compound; space group; system; method; remark; result
a-Ta2O5 with an OH site density of 4.7 sites/nm²; -; "HfCl4 adsorbed on a full inhibitor layer of acetylacetone (enol) (bound by Hacac + OH* → C5H7O2* + H2O; 3.1 per nm²), lateral cell area 1.27 nm², under 10 Pa of gas"; transition-state theory on optB88-vdW//r2SCAN+rVV10; "not checked against measurements; one patch of a glass that a learned potential made; the slab has a lower form; with estimated vibrations"; log₁₀ of the equilibrium fractional surface coverage of the undissociated molecule at 250 °C, reactions excluded 0.0
BN; F-43m, cubic; Hf incorporated on the B sublattice, q = +1, no scattering by free electrons or holes; r2SCAN + T-matrix and Boltzmann transport; "this method missed its lab check on dopants that give free carriers; the defect's scattering is probably a little low"; "defect concentration at which κ_latt(300 K) is 10% below its defect-free value 2.5e+18 cm⁻³; defect concentration at which κ_latt(300 K) is 50% below its defect-free value 3.7e+19 cm⁻³"
near-interface Si dangling bond with one Ge and two Si back-bonds at SiO2-covered Si0.5Ge0.5(001) strained to Si; -; 0.8 Å into the Si0.5Ge0.5 from interface 2, total charge 0, reaction: Si• + H2O → Si-OH + H; r2SCAN + harmonic transition-state theory; "one path at one site in one model; the released atom ends up bonded, not free; only H's modes are counted; no tunnelling; not checked against measurements"; "hydrogen/deuterium rate ratio of the forward reaction at 125 °C 7.0; hydrogen/deuterium rate ratio of the forward reaction at 400 °C 3.2; hydrogen/deuterium rate ratio of the back reaction at 125 °C 2.6; hydrogen/deuterium rate ratio of the back reaction at 400 °C 1.9"
180° domain wall parallel to (11-20) in ZnSe (wurtzite, P6_3mc); -; a-plane (armchair) inversion domain boundary, -3% basal-plane biaxial strain; LDA on r2SCAN+rVV10 geometries; not checked against measurements; "DW energy 229 mJ/m²; Peierls barrier of the domain wall per unit area 167.4 mJ/m²"
H-passivated Ge(001)-(2×1) with +1.5% biaxial in-plane strain; -; "reaction H* + H* → H2(g) (recombinative desorption; both atoms leave one Ge atom) with both atoms from the first of two neighbouring top atoms that aren't dimerised (GeH-H and GeH-H), 2.64 nm² simulation cell"; rev-vdW-DF2//r2SCAN+rVV10; r2SCAN+rVV10 missed its lab check on barriers; "activation energy barrier (E_a) 1.50 eV; reverse reaction barrier relative to the adsorbed product state 0.80 eV"
cubic In2O3; -; P incorporated on the O sublattice, q = +1, P displaced from the lattice site after relaxation; HSE06 hybrid DFT; -; "minimum principal value of the onsite force-constant tensor Φ_ii of the phosphorus atom 10.4 eV/Å²; middle eigenvalue of the on-site force-constant matrix of P 22.1 eV/Å²; largest eigenvalue of the on-site force-constant matrix of P 26.7 eV/Å²"
InGaZnO4 in the amorphous state; -; "O atom (bonded to 3 In and 1 Zn; 3.13 Å from the defect) at an O vacancy holding one H (charge -1; as H on metal; the missing O was bonded to 1 In, 1 Ga and 1 Zn; nearest metals In at 1.6 Å, Ga at 1.7 Å, Zn at 2.5 Å, Zn at 2.7 Å and Ga at 3.7 Å)"; r2SCAN meta-GGA; "such values missed their lab check; a learned potential made the glass; metals trap two of the electrons, and in HSE06 such forms are almost never as stable as charge +1; the sign means little, as η is near 1"; "¹⁷O QCC (C_Q) -2.58 MHz; quadrupolar asymmetry 1"
reaction NbCp(CO)4* → Nb(cyclo[CCHCHCHCH])(CO)4* + H* on Si-terminated NbSi2(10-12) precovered with 15.6 Nb per nm²; -; periodic surface cell of 2.05 square nanometres; RPBE//rev-vdW-DF2; the barrier may be too high, as the path starts above the reactants' lowest state; saddle-point energy with respect to the gaseous reactant -3.39 eV